Crystal	Symmetry	System	Method	Result
rhombohedral Cu4Pt3	R3m	+2% equibiaxial strain in (0001)	PET-OMat-S (machine-learned potential)	atomic volume 14 Å³/atom
monoclinic C7H4F2Se	P2_1/m	at 0.5 gigapascals	HSE06+D3	unit-cell edge length a 4.074 angstrom; b lattice parameter 12.62 angstrom; lattice constant c 7.194 angstrom; mass per unit volume 1.847 g/cc; ⟨d_NN⟩ 1.234 angstrom; minimum first-shell coordination distance d_min of Se 1.815 angstrom
monoclinic IrLa4O7	C2/m	-1.5% uniaxial deformation along [010]	r2SCAN meta-GGA	DOS within ~0.4 eV of E_F 0.158 states/eV per atom; strain energy per atom 2.805 meV per atom; uniaxial stress (tension positive) -3.723 GPa
rhombohedral PtHf3S4Te4	R3m	constrained to the Re3PtS4Te4 lattice	BEEF-vdW	DOS within ~0.4 eV of E_F 0.244 states/eV per atom